Simulation summary

At the HSE level, the Cl vacancy in Cd$_{2}$AsCl$_{2}$ (P2$_{1}$/c, monoclinic) (atomic position 4e: 0.42, 0.2, 0.92) shows a transition level above valence band (-1/-3) of 1.87 eV and a transition level below conduction band (-1/-3) of 0.04 eV.
At the r²SCAN level, Y$_{2}$Au$_{3}$Al$_{6}$ (P$\bar{6}$2m, hexagonal) shows a mean Bader charge (Au) of -3.48 e.